I₂O₅ (iodic anhydride) (P2₁/c); r2SCAN+D4; min ω_opt(Γ): 40 1/cm; highest phonon frequency at Γ with the non-analytical term correction: 849 1/cm; smallest eigenvalue of the total (electronic + ionic) static dielectric tensor: 9.49
Li₃BO₃ (trilithium borate) (P6₃/m); r2SCAN+rVV10; min ω_opt(Γ): 140 1/cm; highest phonon frequency at Γ with the non-analytical term correction: 1389 1/cm
KHgScS₃ (P2₁/m); r2SCAN+rVV10; min ω_opt(Γ): 40 1/cm; highest phonon frequency at Γ with the non-analytical term correction: 410 1/cm
K₃Ba₃AsP₂ (Imm2); r2SCAN+rVV10; min ω_opt(Γ): 62 1/cm; highest phonon frequency at Γ with the non-analytical term correction: 228 1/cm; average frequency ω_avg of the polar lattice vibrations: 152 1/cm
Lu₂YCu (P4/mmm); DFT (PBEsol); min ω_opt(Γ): 70 1/cm; highest Γ-point phonon frequency without LO–TO splitting: 128 1/cm; frequency of Y vibrating in phase with its periodic images: 95 1/cm
stannite Cu2ZnSiTe4 (I-42m); r2SCAN+rVV10; min ω_opt(Γ): 55 1/cm; highest phonon frequency at Γ with the non-analytical term correction: 358 1/cm
MoO₂(OH) (P1); r2SCAN+rVV10; min ω_opt(Γ): 143 1/cm; highest phonon frequency at Γ with the non-analytical term correction: 3146 1/cm
IrSbTe (P2₁3); r2SCAN+rVV10; min ω_opt(Γ): 96 1/cm; highest phonon frequency at Γ with the non-analytical term correction: 223 1/cm; average frequency ω_avg of the polar lattice vibrations: 158 1/cm